Computed values

Compound & Symmetry & System & Theory & Remark & Result \\
\hline
Bi2WO6 (bismuth tungstate) & No. 41 & at a pressure of 6 GPa & DFT-r2SCAN & doubtful: two programs disagree under PBEsol & min. W–1NN distance 1.798 Å \\
Mo3WO12 & No. 1 & - & DFT-r2SCAN & doubtful: two programs disagree under PBEsol & min. W–1NN distance 1.742 Å; maximum first-shell W–neighbour separation r_max 2.252 Å \\
MoW3O12 & No. 6 & +1.6% (001) biaxial strain & DFT-HSE06 & doubtful: two programs disagree under PBEsol & min. W–1NN distance 1.733 Å; maximum first-shell W–neighbour separation r_max 2.256 Å \\
WSe3 (tungsten triselenide) & No. 221 & +2.4% (001) biaxial strain & DFT-r2SCAN & doubtful: the k-mesh, or the interpolation on it, may be too coarse & min. W–1NN distance 2.428 Å; (001) out-of-plane strain -1.313 % \\